{"compound": "w-AlN", "system": "pair made of substitutional Be on the Al site and substitutional Y on the Al site, charge 0, spin 1/2, about C1 symmetry, nucleus: N with 4 Al at 1.85 to 1.90 Å, 2.83 Å from the atom with the most spin", "method": "hybrid DFT (HSE06)", "isotropic ¹⁴N hyperfine coupling a [MHz]": 0.93, "axial ¹⁴N hyperfine coupling b (A∥ = a + 2b) [MHz]": 1.56, "quadrupole coupling eQVzz/h of ¹⁴N [MHz]": -0.25, "field-gradient asymmetry η": 0.53, "net spin on the atom (in its Voronoi cell) [electrons]": 0.025, "net s spin on the atom (in its PAW sphere) [electrons]": 0.001}
{"compound": "hexagonal BN", "system": "pair made of a B-on-N antisite defect and a N monovacancy, at the measured lattice, charge 0, spin 1/2, about Cs symmetry, nucleus: N with 3 B at 1.39 to 1.44 Å, 2.51 Å from the atom with the most spin", "method": "DD-PBE0 on HSE06 geometries", "isotropic ¹⁴N hyperfine coupling a [MHz]": 0.78, "axial ¹⁴N hyperfine coupling b (A∥ = a + 2b) [MHz]": 2.07, "quadrupole coupling eQVzz/h of ¹⁴N [MHz]": -0.99, "net spin on the atom (in its Voronoi cell) [electrons]": 0.037}